DFT results

V3W5 (space group Im-3m)
functional: mBEEF
DOS within ~0.4 eV of E_F: 0.629 states/eV per atom

BaAuSn (space group P63/mmc)
functional: GGA-PBEsol
DOS within ~0.4 eV of E_F: 0.806 states/eV per atom